Simulation summary

We ran r2SCAN+rVV10 on an unsupported (-111) nanosheet comprising 6 cationic layers of m-HfO2 (P21/c) (bare, doped with 1 Ta for Hf and 1 N for O per 44 Å² cell, dopants in the middle layers) (remark: not checked against measurements) and found that its min. Ta–N dist. is 1.98 Å and its mean Δ(bond vector) far from dopants is 0.01 Å.